Simulation summary

r2SCAN+rVV10 gives a WB(112)/Cu₂ZnGeTe₄(001) stack (remark: this method failed a lab check: work of separation) an ideal work of separation (W_sep) of 1.59 J/m^2.
r2SCAN+rVV10 with HSE06 band edges gives a Sc₂O₃(110)/KNdTe₂(101̄4) stack (remark: 4f levels left out) a valence band offset (Sc₂O₃ relative to KNdTe₂) of -3.14 eV and a conduction band offset (Sc₂O₃ relative to KNdTe₂) of 0.956 eV.
r2SCAN+rVV10 with HSE06 band edges predicts that a BaO₂(001)/BiCuS₂(001) stack has a valence band offset (BaO₂ relative to BiCuS₂) of 0.217 eV and a conduction band offset (BaO₂ relative to BiCuS₂) of 2.87 eV.
HSE06 with spin–orbit coupling predicts that a Ga₀.₄₃₇₅Al₀.₅₆₂₅N/Ga₀.₉₃₇₅Al₀.₀₆₂₅N heterostructure grown on GaN(0001) (remark: this method failed a lab check: barrier for holes) has a valence band offset (Ga0.4375Al0.5625N relative to Ga0.9375Al0.0625N) of -0.286 eV.
r2SCAN+rVV10 predicts that a Rb₂Se(110)/BeTe(110) stack has an ideal work of separation (W_sep) of 0.560 J/m^2, a smallest cross-interface atomic separation of 2.17 angstrom and an interfacial dipole of -2.77 eV.
r2SCAN+rVV10 predicts that Fm-3m Pd(110) on F-43m LiZnP(110) has a smallest cross-interface atomic separation of 2.25 angstrom and an interfacial dipole of 0.842 eV.
r2SCAN+rVV10 predicts that an In(101)/ZrIr₃(111) stack has an ideal work of separation (W_sep) of 2.91 J/m^2, a smallest cross-interface atomic separation of 2.76 angstrom and a contact potential difference of -0.823 eV.
r2SCAN gives HfGe2 on InGaP2(001) an interfacial energy per unit area (γ_int) of -0.0749 J/m^2.